{"formula": "Ba2MgIrO6", "sg": "Fm-3m", "case": "at 600 K", "xc": "DFT-r2SCAN", "cubic forces at classical thermal displacements percent of harmonic": 24, "four phonon percent of heat carrying phonons scattering": 13, "tunnelling percent of conductivity": 8}